First-principles data

TiHf5NbC7 (Cm), neutral Hf vacancy (site 5 of 5), 42-atom cell, from the pure elements
functional: r2SCAN
E_form: 10.0 eV

IrRh4Al5 intermetallic (P4/mmm, no. 123), point defect V_Al× (site 2 of 3), 40-atom simulation cell, with respect to the elemental phases
functional: r²SCAN+SOC
E_form: 2.4 eV

Cu3ZnAl2 intermetallic (Imma, no. 74), point defect Al_Zn×, 24-atom simulation cell, with respect to the elemental phases
functional: r2SCAN
E_form: 0.1 eV

LaNiO6At (P312), neutral H interstitial, 27-atom cell, from the pure elements
functional: r2SCAN
E_form: 2.3 eV

Sr3Au2Sn2 intermetallic (C2/m, no. 12), point defect Au_Sn×, 28-atom simulation cell, with respect to the elemental phases
functional: HSE06
remark: doubtful: it includes the strain energy of another functional's geometry
E_form: 0.1 eV

Ag9BS6 (P1, no. 1), point defect V_S× (site 6 of 6), 32-atom simulation cell, with respect to the elemental phases
functional: r2SCAN
E_form: 1.2 eV

vanadium chromium tin telluride (V3CrSnTe8) (R3m, no. 160), point defect v_Te× (next to 1 Cr, 1 Sn and 2 V), 26-atom simulation cell, with respect to the elemental phases
functional: r2SCAN
E_form: 1.5 eV

Mg2Pd intermetallic (I41/amd, no. 141), point defect V_Mg× (6-fold site), 48-site supercell, μ_Mg at the Mg-rich limit
functional: optB88-vdW
remark: doubtful: it includes the strain energy of another functional's geometry
E_form: 1.3 eV

TiMo8 intermetallic (I4/mmm, no. 139), point defect V_Mo× (next to 6 Mo and 2 Ti), 27-site supercell, μ_Ti at the Ti-rich limit
functional: r²SCAN+rVV10
remark: doubtful
E_form: 3.7 eV

IrAgCu2Al4 intermetallic (P3m1, no. 156), point defect Al_Ir×, 32-atom simulation cell, with respect to the elemental phases
functional: LDA
remark: doubtful: it includes the strain energy of another functional's geometry
E_form: 3.1 eV

BaMg2AgGe (I4mm), neutral Ge-on-Ag antisite, 25-atom cell, from the pure elements
functional: vdW-DF-cx
remark: doubtful: it includes the strain energy of another functional's geometry
E_form: -0.8 eV

MnAu2Ga intermetallic (Fm-3m, no. 225), point defect V_Ga×, 32-atom simulation cell, with respect to the elemental phases
functional: MACE-MPA-0 (machine-learned potential)
E_form: 0.8 eV

PtS7Sn3Te (R3m, no. 160), point defect V_Sn×, 24-atom simulation cell, with respect to the elemental phases
functional: HSE06
E_form: 2.0 eV

Ta4CuGa intermetallic (I422, no. 97), point defect V_Ta×, 24-atom simulation cell, with respect to the elemental phases
functional: MACE-MPA-0 (machine-learned potential)
E_form: 2.9 eV

Nb2VAu2 (I4/mmm), neutral Nb-on-V antisite, 25-atom cell, from the pure elements
functional: HSE06
remark: doubtful: it includes the strain energy of another functional's geometry
E_form: -0.1 eV

As4BiLa5 (I4/mmm, no. 139), point defect Bi_i×, 30-atom simulation cell, with respect to the elemental phases
functional: PBEsol
E_form: 2.7 eV

scandium indium sulfide (Sc2In2S) (R-3m, no. 166), point defect O_i×, 35-atom simulation cell, with respect to the elemental phases
functional: r2SCAN
E_form: -4.0 eV

indium gallium aluminum antimonide (In2GaAl3Sb6) (Pmm2, no. 25), point defect Ga_In×, 48-atom simulation cell, with respect to the elemental phases
functional: PBEsol+D3(BJ)
remark: doubtful: it includes the strain energy of another functional's geometry
E_form: 0.0 eV

Rh2NiAl3 intermetallic (P4/mmm, no. 123), point defect V_Ni×, 24-atom simulation cell, with respect to the elemental phases
functional: LDA
remark: doubtful: it includes the strain energy of another functional's geometry
E_form: 1.3 eV

Ta10Nb3 intermetallic (P-1, no. 2), point defect V_Ta× (next to 8 Ta), 26-site supercell, μ_Ta at the Ta-rich limit
functional: PBEsol
E_form: 3.1 eV

gold tin antimonide (AuSnSb) (F-43m, no. 216), point defect Cu_i×, 24-atom simulation cell, with respect to the elemental phases
functional: r²SCAN+D3(BJ)
E_form: 1.0 eV

BaMgAg intermetallic (I4/mmm, no. 139), point defect V_Mg×, 30-atom simulation cell, with respect to the elemental phases
functional: PBEsol
E_form: 1.0 eV

indium gallium aluminum nitride (InGa2Al5N8) (P3m1, no. 156), point defect V_Al× (site 5 of 5), 64-atom simulation cell, with respect to the elemental phases
functional: PBEsol
E_form: 8.6 eV

Mg5Zn2In intermetallic (Fmmm, no. 69), point defect O_i×, 32-atom simulation cell, with respect to the elemental phases
functional: TM
remark: doubtful: it includes the strain energy of another functional's geometry
E_form: -4.3 eV

EuGe2-type barium silicide, point defect Ba_Si×, 54-site supercell, μ_Si at the Si-rich limit
functional: r2SCAN
E_form: 4.3 eV

Cd2STe3Zn2 (Pm, no. 6), point defect Te_Cd× (next to 1 S and 3 Te), 32-atom simulation cell, with respect to the elemental phases
functional: r²SCAN+rVV10
E_form: 3.0 eV

BaMg11Zn (P-1), neutral Zn-on-Mg antisite (next to 2 Ba, 9 Mg and 1 Zn), 26-atom cell, from the pure elements
functional: HSE06
remark: doubtful: it includes the strain energy of another functional's geometry
E_form: -0.1 eV

STe2Zn3 (C222, no. 21), point defect Zn_i×, 24-atom simulation cell, with respect to the elemental phases
functional: AM05
remark: doubtful: it includes the strain energy of another functional's geometry
E_form: 1.7 eV

O5PVZn (C2/c, no. 15), point defect v_Zn×, 32-atom simulation cell, with respect to the elemental phases
functional: PBEsol
E_form: -0.2 eV

Al5As6In2Sb (Cm, no. 8), point defect As_In× (next to 1 As and 3 Sb), 42-atom simulation cell, with respect to the elemental phases
functional: r²SCAN+rVV10
remark: doubtful: it includes the strain energy of another functional's geometry
E_form: 0.8 eV

Ru2Rh (P-3m1), neutral C interstitial, 54-atom cell, Rh-rich
functional: HSE06
remark: doubtful: it includes the strain energy of another functional's geometry
E_form: 1.4 eV

Sc2MoCr (P4mm), neutral Mo vacancy, 32-atom cell, from the pure elements
functional: HSE06
remark: doubtful: it includes the strain energy of another functional's geometry
E_form: 2.9 eV